Simulation summary

We ran DFT (r2SCAN) on Bi-site Cd (Cd_Bi) in Ca4Bi2Sb (I-42d) (1/8 substitution) and found that its density of states within about 0.4 eV of the Fermi level is 0.393 states/eV per atom. We ran MACE-MPA-0 (machine-learned potential) on Sr4CuAg3Zn2 (Cm) and found that its shear modulus (Hill average) is 12.74 GPa, its Young's modulus (Hill average) is 31.70 GPa, its highest zone-centre vibration of the computed cell is 150.0 cm⁻¹, its energy of mixing from Sr2Cu2Zn and Sr2Ag2Zn in the Immm structure is 5.490 meV/atom, its Poisson's ratio (Hill average) is 0.244 and its longitudinal speed of sound in a polycrystal is 2.666 km/s. When ScZr2P (Cmcm) is calculated with r²SCAN+SOC, the energy of formation is -0.90 eV/atom. When a neutral vacant S site (Va_S) (site 2 of 3) in a sheet of ZrReS4 (36 atoms/cell) is calculated with hybrid DFT (HSE06), the calculated widest gap near the Fermi level is 0.619 eV and the calculated gap between filled and empty levels is 0.619 eV.